Within HSE06@PBE, Tl3AsSe2S in Cm is found to have a computed maximum bandgap in the neighbourhood of the Fermi energy of 1.432 eV and a computed energy gap between occupied and unoccupied states of 1.432 eV. Within optB88-vdW, ordered Sn0.5Ge1.5SiN4 in Pm is found to have a computed maximum bandgap in the neighbourhood of the Fermi energy of 2.265 eV and a computed energy gap between occupied and unoccupied states of 2.265 eV. Within LDA, the point defect Zn_Ga (site 2 of 3) in ordered Ga0.75Al0.25As in Pm (x_Zn = 16.7%) is found to have a computed maximum bandgap in the neighbourhood of the Fermi energy of 0.339 eV and a computed energy gap between occupied and unoccupied states of 0.000 eV. In experiments on Ga0.75Al0.25As (alloy, F-43m), the band gap is 1.81 eV (film, 300 K, direct, reflectivity). The point defect Zn_Ga (site 1 of 2) in InGa2P3 in P3m1 (site fraction 1/8) was studied in vdW-DF-cx, where its computed maximum bandgap in the neighbourhood of the Fermi energy equals 1.128 eV and its computed energy gap between occupied and unoccupied states equals 0.000 eV.